Simulation summary

HSE06 hybrid DFT predicts that HfZr$_4$Zn in P4/mmm (remark: doubtful: it includes the strain energy of another functional's geometry) has an energy of formation of -0.04 eV/atom. r2SCAN meta-GGA predicts that nickel-site copper (5-fold site) in HfTi$_2$Ni$_2$Si$_3$ in Pm (substituted fraction x = 1/8) has a density of states within about 0.4 eV of the Fermi level of 0.771 states/eV per atom. r2SCAN+D3(BJ)-ATM gives an atomically thin sheet of Sc$_2$O$_2$ClBr in Pmm2 (3 monolayers) a cleavage energy of 0.19 J/m2. SevenNet-0 (machine-learned potential) predicts that a (100)-oriented surface of melilite-type Be$_2$Y$_2$SiO$_7$ (t$_{film}$ = 3.6 Å) has a surface energy of 1.13 J/m2. MACE-MPA-0 (machine-learned potential) predicts that a (110)-oriented surface of MnFePtNi$_3$ in P4mm (t$_{film}$ = 7.4 Å) has a surface energy of 2.10 J/m2. r2SCAN meta-GGA predicts that a (11$\bar{2}$0)-oriented surface of FeIr$_2$Pd in R3m (t$_{film}$ = 4.0 Å) (remark: doubtful) has a surface energy of 2.38 J/m2. GGA-PBEsol predicts that Ga$_3$AlB$_3$N$_7$ in R3m has an elastic constant C13 of 110.4 GPa, an elastic constant C33 of 620.5 GPa, an elastic constant C44 of 115.0 GPa, a Poisson's ratio (Hill average) of 0.290 and a Vickers hardness (empirical estimate) of 17.36 GPa. PET-OMat-S (machine-learned potential) predicts that a neutral K vacancy in KLiZnTe2 in I-4m2 (25-atom cell, from the pure elements) has a defect formation energy of 2.18 eV. GGA-PBEsol predicts that a neutral Cu vacancy in Ag7Cu in Cmmm (32-atom cell) has a density of states within about 0.4 eV of the Fermi level of 0.254 states/eV per atom. r2SCAN+SOC predicts that ruthenium-site arsenic in Ca$_2$Ru$_2$O$_7$ in I4$_1$/amd (substituted fraction x = 1/8) has a density of states within about 0.4 eV of the Fermi level of 0.664 states/eV per atom. r2SCAN meta-GGA predicts that a (110)-oriented surface of Hf$_4$ZrC$_5$ in I4/m (t$_{film}$ = 10.3 Å) has a mean distance to the nearest neighbour of 2.196 Å, a distance between the film's outermost nuclei of 9.220 Å and a shortest distance between two atoms of 2.083 Å. GGA-PBEsol predicts that In8Sn in I4/mmm has a density of states within about 0.2 eV of the Fermi level of 0.438 states/eV per atom. r2SCAN meta-GGA gives a neutral phosphorus antisite on the aluminum site in Ga$_3$Al$_2$P$_3$Sb$_2$ in Cm (30-atom supercell, referenced to the pure elements) a defect formation energy of 2.99 eV. Experimentally, SnS2 (P-3m1) has a band gap of 2.1 eV (n-type). DD-RSH-CAM gives 2H-SnS2 in P-3m1 a calculated widest gap near the Fermi level of 2.574 eV and a calculated gap between filled and empty levels of 2.574 eV. HISS predicts that a (100)-oriented surface of Ba$_2$InO$_3$Cl in P4/nmm (t$_{film}$ = 10.5 Å) has a calculated smallest direct gap of 3.932 eV. GGA-PBEsol gives a (110)-oriented surface of MoMn$_2$Ga in P4/mmm (t$_{film}$ = 8.4 Å) (remark: doubtful) a work function of 4.77 eV. r2SCAN+SOC gives a neutral silver antisite on the antimony site (site 3 of 3) in Sr$_2$PdAg$_3$Sb$_4$ in P$\bar{4}$m2 (40-atom supercell, referenced to the pure elements) (remark: doubtful: it includes the strain energy of another functional's geometry) a defect formation energy of 1.36 eV. r2SCAN meta-GGA gives a neutral missing selenium atom (site 3 of 4) in KCr$_5$Se$_8$ in C2/m (calculated in a cell of 28 atoms) a mean outward shift of the defect site's first shell of neighbours of 0.140 Å and a largest shift of a host atom of 0.304 Å. PBEsol+D3(BJ) predicts that Cu substituting for Cd (next to 4 Se) in Cd4HgS3Se2 in Cm (1 in 12) (remark: doubtful) has a net spin moment of the cell of 0.423 μB and a largest spin moment on one atom of 0.117 μB. HISS predicts that a (100)-oriented slab of BeTl$_2$SiTe$_4$ (~8 Å thick, indexed on the ordered crystal's axes, outermost Te replaced by Se) has an electron affinity of 5.02 eV. HISS gives a (001)-oriented surface of AgCu$_2$Al in Pmmn (t$_{film}$ = 14.0 Å) (remark: doubtful: it includes the strain energy of another functional's geometry) a surface energy of 1.02 J/m2. GGA-PBEsol predicts that Pt$_2$Ag$_3$ in I4/mmm has a bulk modulus of 175 GPa. r2SCAN meta-GGA predicts that Ag substituting for Y in beta-Y2Si2O7 in C2/m (1 in 6) has a net spin moment of the cell of 2 μB and a largest spin moment on one atom of 0.804 μB. HSE06 hybrid DFT predicts that a neutral aluminum antisite on the indium site in Zr$_2$InAl in P4/mmm (32-atom supercell, referenced to the pure elements) (remark: doubtful: it includes the strain energy of another functional's geometry) has a defect formation energy of 0.04 eV. Experiment gives bulk MnAl3 (phase not stated) a band gap of 0 eV (metallic, no gap). HSE06 hybrid DFT predicts that the (100) surface of MnAl3 in P42/mnm (15.5 Å film) has a calculated band gap of 0.00 eV. GGA-PBEsol gives indium-site zirconium in φ-AgIn$_2$ in I4/mcm (substituted fraction x = 1/16) a density of states within about 0.4 eV of the Fermi level of 0.431 states/eV per atom. SevenNet-l3i5 (machine-learned potential) predicts that Cs$_2$BaCd$_2$O$_4$ in C2/m has a shear modulus (Hill average) of 16.17 GPa, a Young's modulus (Hill average) of 41.98 GPa, a Poisson's ratio (Hill average) of 0.298, a longitudinal speed of sound in a polycrystal of 3.250 km/s, a transverse speed of sound in a polycrystal of 1.744 km/s and an elastic Debye temperature of 200.9 K. r2SCAN meta-GGA predicts that the (10-10) surface of Mg3Y3CuGe2 in P-62m (12.4 Å film) has a mean distance to the nearest neighbour of 2.817 Å, a distance between the film's outermost nuclei of 11.25 Å and a shortest distance between two atoms of 2.718 Å. AM05 predicts that a (10$\bar{1}$0)-oriented surface of ScAuSn in P6$_3$mc (t$_{film}$ = 7.8 Å) has a work function of 4.23 eV. TASK predicts that oxygen-site sulfur (6-fold site) in Mg$_6$SnO$_8$ in Fm$\bar{3}$m (6.25% S-doped) has a calculated widest gap near the Fermi level of 5.492 eV and a calculated gap between filled and empty levels of 5.492 eV. LDA (VWN) predicts that a (001)-oriented surface of NbPtAu in Cmcm (t$_{film}$ = 11.6 Å) (remark: doubtful: it includes the strain energy of another functional's geometry) has a surface energy of 2.36 J/m2. GGA-PBEsol predicts that UReO6 in P4/mmm has a volume of 15.5 Å³/atom.